PBEsol on HSE06 geometries run on SiO2/Si(001) (model 2), regular Si-Si bond with added H (charge -1; 1.6 Å into the Si from the interface; nearest its centre are Si at 1.0 Å, H at 1.2 Å and Si at 1.6 Å) in a stack (remark: atoms' shifts narrowly missed their lab check; one small model of the interface) finished: initial-state Si 2p binding-energy shift caused by the defect (one atom 1.0 Å from the defect's centre) = -0.92 eV, initial-state Si 2p binding-energy shift caused by the defect (one atom 1.6 Å from the defect's centre) = -0.84 eV, initial-state O 1s binding-energy shift caused by the defect (one atom 2.4 Å from the defect's centre) = -0.55 eV, initial-state O 1s binding-energy shift caused by the defect (one atom 2.5 Å from the defect's centre, the lower in value of 2 sorts there) = -0.94 eV, initial-state O 1s binding-energy shift caused by the defect (one atom 2.5 Å from the defect's centre, the higher in value of 2 sorts there) = -0.53 eV, initial-state Si 2p binding-energy shift caused by the defect (one atom 2.6 Å from the defect's centre) = -0.50 eV
PBEsol on HSE06 geometries run on SiO2/4H-SiC(11-20) stack, Si dangling bond (backed by three C) (charge 0; spin moment 1 μB; 0.8 Å into the 4H-SiC from the interface; nearest its centre are Si at 0.0 Å, C at 1.8 Å and C at 1.9 Å) in a stack (remark: atoms' shifts narrowly missed their lab check; one small model of the interface) finished: initial-state Si 2p binding-energy shift caused by the defect (one atom 0.0 Å from the defect's centre) = 0.25 eV, initial-state C 1s binding-energy shift caused by the defect (one atom 1.8 Å from the defect's centre) = 0.13 eV, initial-state C 1s binding-energy shift caused by the defect (mean over 2 atoms 1.9 Å from the defect's centre) = 0.12 eV, initial-state O 1s binding-energy shift caused by the defect (one atom 2.4 Å from the defect's centre) = -0.03 eV, initial-state Si 2p binding-energy shift caused by the defect (one atom 2.7 Å from the defect's centre) = 0.01 eV, initial-state Si 2p binding-energy shift caused by the defect (one atom 2.9 Å from the defect's centre) = 0.00 eV